r²SCAN on r²SCAN+rVV10 geometries predicts that a C atom (bonded to 3 H and C) of intact adsorbed (1,5-cyclooctadiene)(ethylcyclopentadienyl)iridium on clean Ir(111) (surface coverage 0.63 nm⁻²) (remark: partly dissociated, with a bond stretched by over 18%) has a Bader charge of C (ground state) of 0.06 e. LAK on r²SCAN geometries gives a Zn atom (bonded to 4 O; 2.89 Å from the defect) at an O vacancy with one H 2.9 Å away (charge -1; as H on metal; the missing O was bonded to 3 In; the metals nearest to the vacant site are In at 1.9 Å, In at 1.9 Å, In at 2.0 Å, Zn at 2.9 Å and Ga at 3.5 Å) in amorphous InGaZnO4 (cooled at 3 K/ps) (remark: such values missed their lab check; a learned potential made the glass; metals trap two of the electrons, and in HSE06 such forms are almost never as stable as charge +1; includes a lasting rearrangement of the glass) a quadrupole coupling C_Q of ⁶⁷Zn of 19.3 MHz.